We ran PBEsol on Na4Mg2Zn2SbAs3 (space group Fmm2, #42) and found that its ΔH_f is -0.34 eV per atom. We ran LDA on V3NbRu2 (space group P4/mmm, #123) and found that its ΔH_f is -0.18 eV per atom. When CdRhPdZn (space group F-43m, #216) is calculated with PBEsol, the ΔH_f is -0.32 eV per atom. When Cd2HgZn2Se5 (space group R3m, #160) is calculated with PET-OMAD-S+D3(BJ) (machine-learned potential), the ΔH_f is -0.43 eV per atom. We ran WC on pyrite-type MgSe2 and found that its ΔH_f is -0.89 eV per atom. We ran r2SCAN on Hf3Rh3Ni2B (space group P-62m, #189) and found that its ΔH_f is -0.82 eV per atom. When AuInSn (space group P63mc, #186) is calculated with LDA, the ΔH_f is -0.18 eV per atom. We ran r2SCAN on LaTi2PdAu (space group I4mm) and found that its ΔH_f is -0.42 eV per atom. We ran LDA on MnGa2Se4 (space group I-42m, #121) (remark: doubtful: it includes the strain energy of another functional's geometry) and found that its ΔH_f is -0.39 eV per atom. We ran LDA on LiBa2CuBi2 (space group P-6m2) (remark: doubtful: it includes the strain energy of another functional's geometry) and found that its ΔH_f is -0.71 eV per atom. When LiHgN (space group R3m) is calculated with r2SCAN, the ΔH_f is -0.27 eV per atom. When ZrNbCGa (space group P-3m1) is calculated with PBEsol, the ΔH_f is -0.70 eV per atom. We ran r2SCAN+rVV10 on Ti2FeH2 (space group I4/mmm, #139) and found that its ΔH_f is -0.38 eV per atom. When Ta2AsPO10 (space group P-4m2, #115) is calculated with r2SCAN+D3(BJ) (remark: doubtful: it includes the strain energy of another functional's geometry), the ΔH_f is -2.50 eV per atom. When TiPtAuLi (space group I-4m2, #119) is calculated with WC (remark: doubtful: it includes the strain energy of another functional's geometry), the ΔH_f is -0.62 eV per atom. We ran optB86b-vdW on In3Ga3P5Bi (space group Cm, #8) (remark: doubtful: it includes the strain energy of another functional's geometry) and found that its ΔH_f is -0.17 eV per atom. When Ni2As (space group Fm-3m, #225) is calculated with RPA@r2SCAN, the ΔH_f is -0.16 eV per atom. When NaHfZrN3 (space group C2/m) is calculated with SOGGA (remark: doubtful: it includes the strain energy of another functional's geometry), the ΔH_f is -1.53 eV per atom. When NiCu (space group Pm-3m, #221) is calculated with LDA, the ΔH_f is 0.08 eV per atom. We ran r2SCAN on CdMn2SnO6 (space group R3) and found that its ΔH_f is -1.83 eV per atom. We ran MACE-MPA-0 (machine-learned potential) on LaHfPd2Ga2 (space group P-3m1, #164) and found that its ΔH_f is -0.80 eV per atom. We ran optB88-vdW on WPtS3Se (space group Cm) and found that its ΔH_f is -0.42 eV per atom. We ran WC on Li3YAs2 (space group P-3m1, #164) and found that its ΔH_f is -1.02 eV per atom. When FrRb2TaO4 (space group I-42m, #121) is calculated with LDA, the ΔH_f is -2.46 eV per atom.